Computed values

| Compound | Symmetry | Case | Functional | Remark | Result | observed |
|---|---|---|---|---|---|---|
| monoclinic Pt1 Te4 | #12 | - | r2SCAN+D4 | - | enthalpy of formation -0.11 eV atom⁻¹ | - |
| monoclinic Ca1 Ga4 | #12 | - | r2SCAN meta-GGA | - | total magnetic moment per atom 0.00 μB/atom | - |
| monoclinic Ba1 C2 O6 Sr1 | #11 | - | DD-r2SCANH with spin-orbit coupling | - | calculated band gap E_g 8.67 eV | - |
| orthorhombic Pb1 Pt2 Yb1 | #51 | (001) surface | r2SCAN+rVV10 | - | surface energy γ 0.66 J/m2 | - |
| AgGaSnS4 | I-4 | - | DD-RSH-CAM with spin-orbit coupling | - | calculated band gap E_g 3.00 eV | - |
| monoclinic Cu2 Ge1 Mg1 O4 | #15 | - | the study of doping limits (r2SCAN, against HSE06's band edges) | - | Fermi-level limit for hole doping, measured upward from the top of the valence band -0.08 eV; E_CBM − E_pin for n-type doping 0.84 eV | - |
| tetragonal Ge1 O2 | #141 | - | r2SCAN+rVV10 | - | enthalpy of formation -1.80 eV atom⁻¹ | Ge1 O2 (phase not stated): formation enthalpy -580 kJ/mol (298 K) |
| monoclinic B1 F5 Hg1 | #15 | - | DD-r2SCANH with spin-orbit coupling | - | difference between the lowest direct and fundamental band gaps (E_dir − E_g) in DD-r2SCANH 0.17 eV | - |
| Cs4Sn2(O2)F10 | C2/m | - | HSE06 hybrid DFT | - | calculated minimum direct band gap 5.14 eV | - |
| MoSe₂ grown at 1100 °C (anion share 0.7) with Nb at a doping level of 10^18.5 cm⁻³ | - | - | VASP (PBEsol with hybrid band edges) | in holes, at the solubility limit | log₁₀(doping limit/cm⁻³) 20.77 | - |
| RhTeI | P3m1 | - | r2SCAN+rVV10 | - | volumetric mass density 7.20 g cm⁻³; E_hull (compound itself excluded from the hull) 16 meV per atom; cohesive energy (E_coh) 3.63 eV atom⁻¹ | - |
| tetragonal Ge3 La3 Sc2 | #123 | - | r2SCAN meta-GGA | - | average volume per atom 28.0 Å3/atom | - |
| monoclinic Ga2 Hg1 S2 Se2 | #5 | - | HSE06+D3 | - | average volume per atom 23.2 Å3/atom | - |
| monoclinic ordered Ge₀.₇₅Si₀.₂₅O₂ | #12 | - | r2SCAN meta-GGA | - | total magnetic moment per atom 0.00 μB/atom | - |
| tetragonal Ga1 Mg2 | #139 | - | r2SCAN meta-GGA | - | enthalpy of formation -0.07 eV atom⁻¹ | Ga1 Mg2 (P-62c): formation enthalpy -35.1 kJ/mol, or -0.12126 eV/atom (referred to solid Mg and solid Ga) |
| hexagonal Ac1 Ga1 Ge1 | #194 | - | r2SCAN meta-GGA | - | enthalpy of formation -0.76 eV atom⁻¹ | - |